Simulation summary

With HSE06, we obtain for rubidium potassium sodium chloride (RbK3Na2Cl6) (C2/m) a theoretical Eg of 6.38 eV.

Calculations on NiPd4Zn3 intermetallic (P4/mmm) with r²SCAN yield a theoretical Eg of 0.00 eV.